Simulation summary

HSE06@PBE predicts that InBN2 (P3m1) has a calculated band gap of 1.91 eV.